First-principles data

Calculations on a (101̄0)-oriented surface of PdLaMg in P6̄2m (19.8 Å thick film) with r2SCAN meta-GGA yield a work function of 2.73 eV.

With r2SCAN-L, we obtain for a 2D sheet of W₃Ta₂S₁₀ in Cm (thickness 1 layer) a work function of 5.75 eV.

With HSE06 hybrid DFT, we obtain for a (101)-oriented surface of GaFeHf₄ in P4/mcc (8.3 Å thick film) a work function of 3.88 eV.

When HfB2 (P6/mmm) is measured, the work function is 3.85 eV. With optB88-vdW, we obtain for a (101̄1)-oriented surface of AlB2-type hafnium diboride in P6/mmm (19.2 Å thick film) a work function of 4.67 eV.